DFT results

The neutral N(i) defect in trigonal LaPdTl (space group P31m, No. 157) (supercell of 27 atoms) was studied in DFT (r2SCAN), where its near-Fermi-level density of states (DOS, window half-width ≈ 0.4 eV) equals 0.610 states/eV per atom.
The neutral As(Ga) defect (next to 3 P and 1 Sb) in rhombohedral ordered GaP0.25As0.25Sb0.5 (space group R3m, No. 160) (supercell of 32 atoms) was studied in vdW-DF-cx, where its near-Fermi-level density of states (DOS, window half-width ≈ 0.4 eV) equals 0.071 states/eV per atom.
tetragonal Mn4AlZn3 (space group I4/mmm, No. 139) was studied in DFT-PBEsol, where its near-Fermi-level density of states (DOS, window half-width ≈ 0.4 eV) equals 0.690 states/eV per atom, its spin polarization ratio near the Fermi energy equals -27.32 %, its shear modulus (VRH average) equals 71.24 GPa, its VRH-averaged elastic modulus E equals 181.1 GPa, its maximum zone-centre vibrational frequency of the computational cell equals 343.1 cm⁻¹ and its max. atomic spin moment ms equals 2.689 μB.
Within DFT-PBEsol, the Cd(Pd) defect (site 3 of 4) in keithconnite (Pd20Te7) (1-in-20 replacement) is found to have a near-Fermi-level density of states (DOS, window half-width ≈ 0.4 eV) of 0.432 states/eV per atom.